Calculated properties

## TaW5Mo6 (Immm), neutral Mo-on-W antisite (site 2 of 3), 24-atom cell, from the pure elements
PET-OMat-S (machine-learned potential) results
energy of formation: 0.03 eV

## Cd2HgMg3S6 (#156), point defect Li_Hg, 1 out of 4
r2SCAN+D4 results
remark: doubtful: the moment doesn't fit the electron count, so bands are partly filled on this k-mesh
theoretical largest E_g near the Fermi energy: 1.891 eV
theoretical energy gap between occupied and unoccupied states: 0.000 eV

## GaLaNPd (#129), point defect v_N (q = 0), 32 atoms per supercell, pure elements as reference
hybrid DFT (HSE06) results
remark: doubtful: it includes the strain energy of another functional's geometry
energy of formation: 2.12 eV

## Ir2PtRh9 (#123), point defect Pd_Pt, 1 out of 4
DFT (r2SCAN) results
lattice parameter a: 3.816 Å
lattice constant c: 11.47 Å
⟨d_NN⟩ (dopant site, 12-fold coordination): 2.720 Å
volumetric strain based on volume per atom: -0.066 %

## CdSiP2 (I-42d), (110) surface, 6.0 Å film
DFT-PBEsol results
electron affinity χ: 4.82 eV

## CuO3Si (#51), point defect Mo_Si, 1 out of 8
r2SCAN+rVV10 results
remark: not the ground state; doubtful
substitutional energy: 4.49 eV

## Ca3PdIn3Ge2 (P-62m), (10-10) surface, 18.9 Å film
DFT (r2SCAN) results
surface formation energy: 0.95 J/m^2

## PdCu6 (R-3m), neutral Pd vacancy, 28-atom cell, Cu-rich
PET-OMAD-S (machine-learned potential) results
energy of formation: 1.08 eV

## Hf3Ta4C7 (P-1), Sc substituting for Hf (site 2 of 2), 1 in 6
hybrid DFT (HSE06) results
density of electronic states g(E) within roughly 0.4 eV on either side of the Fermi level: 0.216 states/eV per atom

## NbNi2Pt6(100) surface (#12), 11.0-Å-thick slab
DFT-PBEsol results
work function φ: 5.20 eV

## Zr3Ta3Ir2 (R32)
DFT (r2SCAN) results
density of electronic states g(E) within roughly 0.4 eV on either side of the Fermi level: 0.770 states/eV per atom
mixing energy relative to Zr3Ir and Ta3Ir in the Pm-3n structure: 57.42 meV atom⁻¹

## Nb2S (#12)
GFN1-xTB (tight binding) results
density of electronic states g(E) within roughly 0.4 eV on either side of the Fermi level: 1.597 states/eV per atom

## In4GaP5 (I-4), (100) surface, 18.3 Å film
hybrid DFT (HSE06) results
theoretical minimum vertical band gap: 1.808 eV
experiment: bulk Ga0.2In0.8P (alloy, F-43m): band gap 1.54 eV (single crystal, 300 K, direct, absorption)

## BrH2HgN (#51)
HSE06+D3 results
B_0: 30 GPa

## FeGaHfRu (#216), point defect Hf_Ru (q = 0), simulation box of 32 atoms
DFT-PBEsol results
density of electronic states g(E) within roughly 0.4 eV on either side of the Fermi level: 0.903 states/eV per atom
electron spin polarization in an energy window around E_F: -33.43 %
net magnetic moment of the simulation cell (spin only): 3.493 μB
maximum site-projected spin moment: 0.558 μB

## MoTaW2 (#71)
OFR2 results
remark: doubtful: it includes the strain energy of another functional's geometry
enthalpy of formation: -0.11 eV per atom

## FeNi4Pt4(110) surface (#139), 11.1-Å-thick slab
WC results
work function φ: 5.27 eV

## Al2B4SbPAs4 (Cm)
hybrid DFT (HSE06) results
B_0: 109 GPa

## AsSbSc2 (#123)
PET-OMat-S (machine-learned potential) results
B_0: 72 GPa

## delafossite CuO2Y (#166), point defect As_O, 1 out of 14
DD-RSH-CAM results
remark: doubtful: the run may have ended in a false, metastable or unconverged electronic or spin state
theoretical largest E_g near the Fermi energy: 2.392 eV
theoretical energy gap between occupied and unoccupied states: 0.000 eV
experiment: undoped CuO2Y (phase not stated): optical gap 3.5 eV

## CaRhZn(110) surface (#62), 11.1-Å-thick slab
vdW-DF3-opt1 results
density of electronic states g(E) within roughly 0.2 eV on either side of the Fermi level: 0.464 states/eV per atom

## IrPtRhY3Zn3 (#143), point defect Pd_Rh, 1 out of 6
hybrid DFT (HSE06) results
substitutional energy: -0.18 eV

## O5Sr2Zn3(010) surface (#71), 6.3-Å-thick slab
rigid-ion Morse (force field) results
surface formation energy: 0.87 J/m^2

## ClFeMoO4 (#129), two-dimensional (2D) nanosheet, 1-layer slab
rev-vdW-DF2 results
remark: not the ground state
electron affinity χ: 6.96 eV

## PtY2Zn3 (#25)
hybrid DFT (HSE06) results
density of electronic states g(E) within roughly 0.4 eV on either side of the Fermi level: 0.518 states/eV per atom

## B6MnV (#8)
hybrid DFT (HSE06) results
V/N: 7.6 A^3/atom

## Rh3Ti2(001) surface (#139), 7.5-Å-thick slab
hybrid DFT (HSE06) results
work function φ: 4.19 eV

## Mo2NbTi (#216), point defect Ti_Mo (q = 0) (next to 4 Mo and 4 Ti), 32 atoms per supercell, pure elements as reference
DFT (r2SCAN) results
energy of formation: 0.19 eV

## CuGeHf2(010) surface (#11), 5.6-Å-thick slab
r2SCAN+D3(BJ)-ATM results
density of electronic states g(E) within roughly 0.2 eV on either side of the Fermi level: 0.800 states/eV per atom

## AlCu3GaY2 (#8)
hybrid DFT (HSE06) results
V/N: 18.5 A^3/atom

## PtTi5Zn2 (#139)
DFT (r2SCAN) results
remark: doubtful: it includes the strain energy of another functional's geometry
enthalpy of formation: -0.36 eV per atom

## HfMn4In (F-43m), neutral In-on-Hf antisite, 24-atom cell
DFT (r2SCAN) results
remark: doubtful
net magnetic moment of the simulation cell (spin only): 55.06 μB